According to DFT-PBEsol, a (10-10) film of SrLa2Cu6 (about 13 Å thick ({11-20} on the underlying hexagonal axes), with Ni for the outermost Cu) has an average distance from each atom to its closest neighbor of 2.574 angstrom, a thickness between the outermost atoms of 10.58 angstrom and a substituent–host NN distance in the slab of 2.315 angstrom.
According to r2SCAN+rVV10, Mg substituting for Mn in τ-MnAl (space group P4/mmm) (1 in 16) has an energy of substitution of 1.27 eV.
At the DFT-r2SCAN level, the (100) surface of tetragonal La2Mg5Sc (space group I4/mmm) (slab thickness = 12.5 Å) (remark: doubtful: the cell's symmetry or starting geometry may have kept it from a lower structure) shows an E_surf of 0.89 J/m2.
At the rVV10 level, the point defect Zn_i× in rhombohedral ZnSiN2 (zinc silicon nitride) (space group R3m) (28-atom host supercell, chemical potentials taken from the elemental phases) shows an energy of formation of 4.73 eV.
According to OFR2, the point defect Vac_Sn× in tetragonal AlPt9Sn2 (space group P4/mmm) (24-atom host supercell, chemical potentials taken from the elemental phases) (remark: doubtful: it includes the strain energy of another functional's geometry) has an energy of formation of 2.81 eV.
At the DFT-r2SCAN level, the (100) surface of tetragonal Ge2PdTi2 (space group P4/mbm) (slab thickness = 6.4 Å) shows a work function Φ of 3.75 eV.
According to MS0, La3CuAl3Si2 (space group P31m) has a DOS within ~0.4 eV of EF of 0.432 states/eV per atom.
At the DFT-r2SCAN level, the point defect Ni_Al× (next to 3 Ni) in rhombohedral AgAl3Ni (space group R3m) (35-atom host supercell) shows a maximum host-atom displacement Δr_max of 0.151 angstrom.
According to DFT-HSE06, the (110) surface of HfNbIn (space group I4mm) (22.6 Å film) has a theoretical band-gap energy of 0.00 eV.
According to DFT-PBEsol, the point defect Cu_Ni in hexagonal Mo4Ni3 (space group P6/mmm) (16.7% Cu-doped) has a DOS within ~0.4 eV of EF of 1.093 states/eV per atom.
At the DFT-PBEsol level, the point defect Y_Cr in cubic Cr2Ti (space group Fd-3m) (site fraction 1/16) shows a DOS within ~0.4 eV of EF of 0.832 states/eV per atom.
At the GAM level, the (11-20) surface of rhombohedral RhS2Te (space group R-3m) (slab thickness = 3.5 Å) shows a work function Φ of 4.98 eV.
At the DFT-r2SCAN level, monoclinic Cd2SSe4TeZn4 (space group Cm) shows a me* of 0.12 m0.
According to DFT-r2SCAN, the point defect Sc_Zr in monoclinic ZrMo2O8 (zirconium(IV) molybdate) (space group C2/c) (site fraction 1/4) has a total magnetic moment per cell of 1 Bohr magnetons and a maximum atom-resolved spin moment of 0.141 Bohr magnetons.
At the HSE12 level, Tl substituting for In in LaInPo2 (space group Amm2) (1 in 6) shows a theoretical largest energy gap near the Fermi level of 0.506 eV and a theoretical gap between the highest occupied and lowest unoccupied levels of 0.506 eV.
According to MACE-MPA-0 (machine-learned potential), the point defect Vac_Si× (site 8 of 8) in monoclinic CGeSi2 (space group Pm) (32-atom host supercell, chemical potentials taken from the elemental phases) (remark: doubtful: it relaxed to a cell whose proportions differ from the given one's by over 8%) has an energy of formation of 0.77 eV.
At the HISS+SOC level, the (100) surface of orthorhombic Mg2O3Sr (space group Immm) (slab thickness = 8.3 Å) shows an E_vac − E_CBM of 1.78 eV.
At the DFT-HSE06 level, the (0001) surface of AmCl3 (space group P63/m) (6.2 Å film) shows a maximum atom-resolved spin moment of 6.058 Bohr magnetons.
At the DFT-HSE06 level, the (101) surface of tetragonal Cu2GaLa2 (space group P4/mbm) (slab thickness = 7.0 Å) shows a theoretical band-gap energy of 0.00 eV.
At the DFT-HSE06 level, tetragonal Au2GaY3 (space group P4/mmm) shows a DOS within ~0.4 eV of EF of 0.453 states/eV per atom.
According to DFT-r2SCAN, triclinic Ag2Au2GaSn7 (space group P1) (dopants far apart) has a DOS within ~0.4 eV of EF of 0.396 states/eV per atom and a pair interaction energy E_int (negative values indicate attraction) of -0.062 eV.
According to DFT-HSE06, the (001) surface of tetragonal Ag8Sn (space group I4/mmm) (slab thickness = 8.1 Å) (remark: doubtful) has a DOS within ~0.2 eV of EF of 0.181 states/eV per atom.
According to DFT-HSE06, the point defect Vac_Sr× (4-fold site) in tetragonal As2BiSr5 (space group I4/mcm) (32-atom host supercell, chemical potentials taken from the elemental phases) (remark: doubtful: it includes the strain energy of another functional's geometry) has an energy of formation of 1.41 eV.
At the DFT-PBEsol level, the point defect Ag_Pb (site 2 of 3) in monoclinic O5Pb3Ti (space group P21) (8.33% Ag-doped) shows a total magnetic moment per cell of 1 Bohr magnetons and a maximum atom-resolved spin moment of 0.386 Bohr magnetons.